When CdMgSSe (Cm) is calculated with PBEsol, the lowest optical phonon at the zone centre (negative if imaginary) is 36.80 cm⁻¹, the mean electronic relative permittivity is 5.511 and the long-wavelength refractive index (mean over directions) is 2.348. When Mg3 S5 Se2 Zn4 (R3m, rhombohedral) is calculated with r²SCAN, the lowest optical phonon at the zone centre (negative if imaginary) is 30.68 cm⁻¹, the mean lattice thermal conductivity at 300 K is 11.34 W/(m K), the lattice thermal conductivity across the c axis at 300 K is 12.92 W/(m K), the lattice thermal conductivity along the c axis at 300 K is 8.168 W/(m K) and the mean lattice thermal conductivity at 300 K with a single isotope of each element is 11.88 W/(m K).